- NaLiPb2S3 (Cm): WC (remark: doubtful: the cell and its end members may not have kept one structure) energy of mixing from Na2Pb2S3 and Li2Pb2S3 in the C2/m structure 18.63 meV/atom